Calculated properties

r2SCAN run on LuB2C2 (space group Pbam), rich: C finished: surface energy of the easiest face's lowest-energy termination at the highest allowed carbon chemical potential = 1.89 J m⁻², work function of the most stable termination of the lowest-energy facet under the most C-rich conditions = 5.60 eV